## Na2CuCrF7 (Imma)
PBE+U results
theoretical lowest unoccupied minus highest occupied band energy on the Brillouin-zone sampling grid (can exceed the band gap, 0 if smaller than 0.1 eV): 0.00 eV